Calculated properties

Within transition-state theory on r2SCAN+rVV10, butanethiol adsorbed on Cu(100), with half a layer of Cl in fourfold hollows (c(2×2)) (1.01 nm² supercell) (remark: not checked against measurements) is found to have a log10 of the rate constant for non-dissociative desorption in s⁻¹ at 150 °C of 12.6.
Within transition-state theory on r2SCAN+rVV10, tricarbonyl(trimethylenemethane)ruthenium adsorbed on a full inhibitor layer of 3-hexyne (bound by hexyne → C6H9* + ½ H2; 3.3 per nm²) on bare Mo(110) (1.54 nm² cell) (remark: not checked against measurements; with estimated vibrations) is found to have a log10 of the rate constant for non-dissociative desorption in s⁻¹ at 150 °C of 12.9.
Within transition-state theory on rev-vdW-DF2//r2SCAN+rVV10, tricarbonyl(trimethylenemethane)ruthenium adsorbed on a full inhibitor layer of trichloro(propyl)silane (bound by Si(nPr)Cl3 + H* → SiC3H7Cl2* + HCl; 2.6 per nm²) on amorphous Si3N4 with 4.3 NH2 and 4.3 NH per nm² (1.16 nm² cell) (remark: not checked against measurements; one patch of a glass that a learned potential made; the slab has a lower form; with estimated vibrations) is found to have a log10 of the rate constant for non-dissociative desorption in s⁻¹ at 150 °C of 12.3.
Within transition-state theory on rev-vdW-DF2//r2SCAN+rVV10, (2,4-dimethylpentadienyl)(ethylcyclopentadienyl)ruthenium adsorbed on a full inhibitor layer of acetic acid (bound by AcOH + OH* → C2H3O2* + H2O; 3.4 per nm²) on amorphous SiO2 with 4.1 OH per nm² (1.45 nm² cell) (remark: not checked against measurements; crowded by its periodic images; one patch of a glass that a learned potential made; the slab has a lower form; with estimated vibrations) is found to have a log10 of the rate constant for non-dissociative desorption in s⁻¹ at 150 °C of 12.3.